DFT-r2SCAN gives MgAg$_{2}$SnS$_{4}$ (space group P$\bar{4}$2m) a cell length a of 5.652 Å, a lattice parameter c of 5.978 Å, a mass density of 4.235 g/cc and an average nearest-neighbor distance of 2.459 Å.